Computed values

Compound & Symmetry & Case & Method & Result & experimental value \\
\hline
YAgS2 & Pnma & - & HSE & calculated minimum direct band gap 3.16 eV & - \\
CsInSiO4 & Pna21 & - & r2SCAN+rVV10 & ρ 4.45 g/cc; cohesive energy of the solid 5.22 eV/atom & - \\
BaGeSe3 & Cmc21 & - & r2SCAN+rVV10 & lowest optic-mode frequency ω_opt,min -34 cm⁻¹; maximum zone-center phonon frequency with LO-TO splitting 326 cm⁻¹ & - \\
KNbMoO6 & P1 & - & r2SCAN with independent particles and HSE06's gap & ion-clamped dielectric constant within the independent-particle approximation (IPA) 4.92; Abbe value 17.2; variation of the optical absorption onset with polarisation 0.34 eV; absorption coefficient at 589 nm 0.00 per μm & - \\
TbBS3 & Pna21 & - & r²SCAN & ρ 4.58 g/cc; formation energy with respect to competing phases 11 meV/atom & - \\
KC8 & Fmmm & - & r²SCAN & ρ 2.00 g/cc; formation energy with respect to competing phases -15 meV/atom; cohesive energy of the solid 6.91 eV/atom; DOS(E_F) 0.21 per eV per atom & - \\
WOSBr6 & C2 & - & r2SCAN+rVV10 & cell volume per atom 28.0 Å³/atom & - \\
TaGa4 & Im-3m & - & GGA-PBEsol & ρ 7.13 g/cc; DOS(E_F) 0.90 per eV per atom & - \\
La3O3(BO3) & Cmc21 & - & r2SCAN, for one domain at 0 K & magnitude of d_33 along [001] 0.2 pC/N & - \\
BaIrSb & P213 & - & PBEsol with the coupling to phonons & Sommerfeld constant γ 2.06 mJ/(mol K²) & - \\
Ac2Zr3O9 & Pmma & - & r²SCAN & net magnetization 0.00 μB/atom & - \\
LiIr2Ge & Fm-3m & - & r²SCAN & ρ 15.11 g/cc; formation energy with respect to competing phases -48 meV/atom; cohesive energy of the solid 5.36 eV/atom; DOS(E_F) 0.21 per eV per atom & - \\
Ca2BeTiO5 & Imma & - & r²SCAN & net magnetization 0.00 μB/atom & - \\
Li4ZnAl3 & P-4m2 & - & r²SCAN & calculated bandgap 0.00 eV & - \\
Na3LuSb2F12 & P3 & - & r²SCAN & cell volume per atom 12.8 Å³/atom & - \\
cubic BP & - & - & DD-RSH-CAM & calculated difference between the lowest direct and fundamental band gaps (E_dir − E_g) in DD-RSH-CAM 2.44 eV & - \\
RbIn(SeO3)2 & P-3m1 & - & HSE & high-frequency relative permittivity 2.64; lowest Γ-point optical vibrational wavenumber -83 cm⁻¹; maximum zone-center phonon frequency with LO-TO splitting 951 cm⁻¹ & - \\
chalcopyrite CdSiP2 & - & - & r2SCAN+rVV10 & calculated minimum direct band gap 1.54 eV & smallest direct gap = 2.65 eV (298 K) \\
Sr3CaPt2 & P-4m2 & - & r2SCAN+rVV10 & cell volume per atom 31.2 Å³/atom & - \\
Zr3N2Te2I2 & C2/m & - & HSE & calculated bandgap 0.15 eV & - \\
SiP & Fm-3m & - & r²SCAN & ρ 3.22 g/cc; cohesive energy of the solid 3.93 eV/atom; DOS(E_F) 0.274 per eV per atom & SiP (Cmc21): density = 2.4 g/cm³ (powder) \\
Li2PtO3 & C2/m & - & r²SCAN & ρ 7.67 g/cc; formation energy with respect to competing phases -78 meV/atom; cohesive energy of the solid 4.39 eV/atom & - \\
LiCdAsS3 & Cc & - & r2SCAN, static, by perturbation theory & static Kurtz–Perry coefficient d_KP 13.77 pm/V; max. static d_eff (all polarizations parallel) 26.51 pm/V & - \\
chalcopyrite AgFeSe2 & I-42d & share: 10 & HSE06 with 10% exact exchange & HSE06 bandgap (10% HF exchange) 0.68 eV & band gap = 0.23 eV (chalcopyrite) \\
Ti3Te & Pm-3n & - & r2SCAN+rVV10 & width of the hyperbolic energy window 0.00 eV; C* value in CIELAB colour space 2; L* value 80; CIELAB red–green component 1; CIELAB b* 2; lowest of the three principal plasma energies 3.55 eV & - \\
CsLaGeTe4 & P21 & - & r²SCAN & net magnetization 0.00 μB/atom & - \\
ZrTiNi2H6 & Amm2 & - & r2SCAN+rVV10, from the optical spectrum & Drude plasma energy ħω_p 3.72 eV & - \\
PbZn11P4I12 & Pm & - & r2SCAN+rVV10 & ρ 5.00 g/cc; formation energy with respect to competing phases 39 meV/atom; cohesive energy of the solid 2.40 eV/atom & - \\
B2 LuMg & Pm-3m & - & r²SCAN & heat of formation -0.05 eV/atom & - \\
DyTaN2 & P63/mmc & - & r²SCAN & heat of formation -1.66 eV/atom & - \\
TcRh5 & P4/mmm & - & r²SCAN & cell volume per atom 13.8 Å³/atom & - \\
β-FeP4 & - & - & r²SCAN & low-frequency dielectric constant 22.0 & - \\